Computed values

According to SOGGA11, W3MoN4 (P-6m2) has a density of states within about 0.2 eV of the Fermi level of 0.487 states/eV per atom. According to BLYP, BaN₂Zr (P4/nmm, #129) (at p = 4 GPa) (remark: doubtful) has a static permittivity of 31.2.